First-principles data

CsCuS in Cmcm, Cl substituting for S, 1 in 12 by HSE → a-axis length 5.352 Å, b 15.12 Å, unit-cell parameter c 5.194 Å, average distance from the dopant site to its 2 nearest neighbors 2.820 Å, volume change per atom 0.901 %